Compound & System & Theory & Remark & Result \\
\hline
amorphous gallium zinc oxide with an atomic Ga:Zn ratio of 1:1 & Zn atom (bonded to 4 O at 1.85 to 2.41 Å), defect-free, melt-quenched sample 8 & r²SCAN & such values missed their lab check; a learned potential made the glass & quadrupole coupling C_Q of ⁶⁷Zn 41.2 MHz; field-gradient asymmetry η 0.72 \\
the reaction hfac* + CH3OH* → Hhfac* + CH3O* on Rh(100) & Hhfac: hexafluoroacetylacetone (enol), hfac: hexafluoroacetylacetonate & rev-vdW-DF2 & - & O-H distance in the transition state (breaking bond) 1.17 Å; O-H distance in the transition state (forming bond) 1.26 Å; magnitude of the transition state's imaginary frequency (rigid slab) 527 cm-1; net Bader charge on the adsorbate in the transition state -1.07 e; zero-point correction to the forward barrier -0.09 eV \\